Calculated properties

We ran PBE on B2 VRu (remark: doubtful) and found that its N(E) within ~0.4 eV of EF is 1.459 states/eV per atom.